Computed values

HSE06 ΔSCF on r²SCAN geometries gives the nearest metal to an H on metal at interstitial H (charge -1) in amorphous In-Zn-O with In:Zn = 1:3 (remark: not checked against measurements; a learned potential made the glass; without the cell's charged background, about 0.2 eV higher per unit of positive charge; some sites may ionize in a larger cell; some sites aren't minima in HSE06; some sites include a lasting rearrangement of the glass; most sites probably have a lower form) a Zn 2p BE shift vs. the defect-free film's Zn mean (average of 26 Zn sites) of 0.06 eV, a minimum Zn 2p core-level shift (CLS) across 26 Zn sites, referenced to the mean Zn binding energy in the defect-free film of -0.79 eV, a highest Zn 2p core-level shift among 26 Zn sites, relative to the mean Zn 2p binding energy of the defect-free film of 0.39 eV, a chemical shift of the Zn 2p binding energy with respect to its average in the defect-free film, averaged over the 20 Zn atoms bound to 3 O and 1 H of 0.15 eV and a chemical shift of the Zn 2p binding energy with respect to its average in the defect-free film, averaged over the 5 Zn atoms bound to 4 O and 1 H of -0.22 eV.
LAK ΔSCF on r²SCAN geometries gives a Zn atom (with a share of the trapped electrons; neighbours O at 1.99, 2.00 and 2.02 Å; nearest metal Ga at 2.44 Å; 1.86 Å from the defect) at an O vacancy with one H 3.4 Å away (charge -1; as H on metal; the missing O was bonded to 3 In and 1 Ga; the metals nearest to the vacant site are Ga at 1.5 Å, Zn at 1.9 Å, Ga at 2.2 Å, Zn at 3.2 Å and Ga at 3.3 Å) in amorphous InGaZnO4 (remark: not checked against measurements; a learned potential made the glass; metals trap two of the electrons, and in HSE06 such forms are almost never as stable as charge +1; without the cell's charged background, about 0.2 eV higher per unit of positive charge) a Zn 2p core-level binding energy shift relative to the Zn average in the defect-free film of -0.51 eV.
r²SCAN ΔSCF predicts that a Zn atom (neighbours O at 1.95, 2.02 and 2.05 Å; H at 1.62 Å; nearest metal Zn at 3.09 Å; 1.62 Å from the defect) at two interstitial H from a split H2 (charge 0; as one H on metal and a hydroxyl; the metals nearest to either H are Zn at 1.6 Å, Zn at 2.4 Å, Zn at 2.5 Å, In at 2.6 Å and In at 2.7 Å) in amorphous In-Zn oxide (In:Zn = 1:5) (remark: not checked against measurements; a learned potential made the glass; includes a lasting rearrangement of the glass) has a Zn 2p core-level binding energy shift relative to the Zn average in the defect-free film of 0.15 eV.
r²SCAN ΔSCF gives a Zn atom (with a share of the trapped electrons; neighbours O at 1.96 and 1.98 Å; H at 2.00 Å; nearest metal Ga at 2.47 Å; 1.53 Å from the defect) at an O vacancy holding one H (charge -1; as H on metal; the missing O was bonded to 1 In, 1 Ga and 1 Zn; nearest metals Zn at 1.5 Å, Ga at 1.8 Å, In at 2.0 Å, Ga at 2.7 Å and Zn at 3.5 Å) in amorphous In-Ga-Zn-O (In:Ga:Zn = 2:1:1) (remark: not checked against measurements; a learned potential made the glass; the structure isn't a minimum in HSE06; it may ionize in a larger cell; metals trap two of the electrons, and in HSE06 such forms are almost never as stable as charge +1; without the cell's charged background, about 0.2 eV higher per unit of positive charge) a Zn 2p core-level binding energy shift relative to the Zn average in the defect-free film of 0.34 eV.
HSE06 ΔSCF on r²SCAN geometries predicts that a Zn atom (neighbours O at 1.90, 1.95 and 1.99 Å; nearest metal Zn at 2.82 Å; 2.63 Å from the defect) at interstitial H (charge +1; as a hydroxyl; nearest metals Zn at 2.4 Å, Zn at 2.5 Å, Zn at 2.6 Å, Zn at 2.6 Å and Ga at 2.8 Å) in amorphous Ga-Zn-O with Ga:Zn = 1:5 (remark: not checked against measurements; a learned potential made the glass; without the cell's charged background, about 0.2 eV higher per unit of positive charge) has a Zn 2p core-level binding energy shift relative to the Zn average in the defect-free film of 0.93 eV.
HSE06 ΔSCF on r²SCAN geometries gives a Zn atom (neighbours O at 1.92, 1.95, 1.96 and 2.07 Å; nearest metal Zn at 2.64 Å) in amorphous In-Zn oxide (In:Zn = 1:2) (defect-free, quenched sample 5) (remark: not checked against measurements; a learned potential made the glass) a Zn 2p core-level binding energy shift relative to the Zn average in the defect-free film of 0.01 eV.
LAK ΔSCF on r²SCAN geometries predicts that a Zn atom (with a share of the trapped electrons; neighbours O at 1.95, 1.97 and 2.12 Å; nearest metal Zn at 2.60 Å; 1.74 Å from the defect) at an O vacancy (charge 0; the missing O was bonded to 4 Zn; nearest metals Zn at 1.5 Å, Zn at 1.6 Å, Zn at 1.7 Å, Zn at 2.9 Å and Zn at 3.2 Å) in amorphous In-Ga-Zn-O (In:Ga:Zn = 5:1:6) (remark: not checked against measurements; a learned potential made the glass) has a Zn 2p core-level binding energy shift relative to the Zn average in the defect-free film of -0.32 eV.
r²SCAN ΔSCF gives the V_Zn-V_Zn complex in zinc blende ZnSe (charge -2, atom: Zn with 3 Se at 2.37 to 2.40 Å, 4.3 Å from the defect) (remark: such values missed their lab check, which had only other elements) a binding-energy shift of the Zn 2p photoemission peak from its position in the defect-free material of 0.18 eV, an initial-state component of the zinc 2p XPS chemical shift, referenced to the defect-free host of 0.14 eV and a final-state relaxation contribution to the Zn 2p BE shift from the perfect-lattice value of 0.04 eV.
HSE06 ΔSCF on r²SCAN geometries gives a Zn atom (neighbours O at 1.90, 1.91, 1.92 and 2.33 Å; nearest metal Zn at 2.76 Å; 2.14 Å from the defect) at an O vacancy (charge +2; the missing O was bonded to 1 Ga and 3 Zn; nearest metals Zn at 2.0 Å, Zn at 2.1 Å, Zn at 2.1 Å, Ga at 2.5 Å and Zn at 3.2 Å) in amorphous In-Ga-Zn-O (In:Ga:Zn = 1:3:6) (remark: not checked against measurements; a learned potential made the glass; without the cell's charged background, about 0.2 eV higher per unit of positive charge) a Zn 2p core-level binding energy shift relative to the Zn average in the defect-free film of 0.09 eV.
r²SCAN ΔSCF predicts that a Zn atom (neighbours O at 1.95, 1.95 and 2.03 Å; H at 1.66 Å; nearest metal Ga at 2.90 Å; 1.66 Å from the defect) at an O vacancy holding two H (charge 0; as two H on metals; the missing O was bonded to 1 In and 2 Zn; nearest metals Zn at 2.0 Å, In at 2.0 Å, Zn at 2.3 Å, In at 3.2 Å and Ga at 3.5 Å) in amorphous In-Ga-Zn-O (In:Ga:Zn = 3:1:2) (remark: not checked against measurements; a learned potential made the glass) has a Zn 2p core-level binding energy shift relative to the Zn average in the defect-free film of 0.49 eV.
LAK ΔSCF on r²SCAN geometries predicts that a Zn atom (neighbours O at 1.92, 1.95, 2.02 and 2.17 Å; nearest metal Ga at 2.75 Å; 2.46 Å from the defect) at interstitial H (charge +1; as a hydroxyl; nearest metals Zn at 2.5 Å, Zn at 2.5 Å, In at 2.7 Å, In at 2.7 Å and In at 2.7 Å) in amorphous In-Ga-Zn-O (In:Ga:Zn = 1:1:2) (remark: not checked against measurements; a learned potential made the glass; includes a lasting rearrangement of the glass; without the cell's charged background, about 0.2 eV higher per unit of positive charge) has a Zn 2p core-level binding energy shift relative to the Zn average in the defect-free film of 0.00 eV.